Calculated properties

DFT-HSE06 gives ordered In0.2Al0.2Ga0.6P0.6As0.4 (Cm) a calculated band gap of 2.06 eV. DFT (LDA) predicts that Nb2GaC MAX phase (P63/mmc) has a density of states within about 0.4 eV of the Fermi level of 0.410 states/eV per atom. DFT-PBEsol gives IrCo10Ni3 (P3m1) a formation energy of 0.04 eV/atom. HSEsol predicts that strontium indium oxide (Sr2In2O5) (C2/m) has a calculated band gap of 2.97 eV.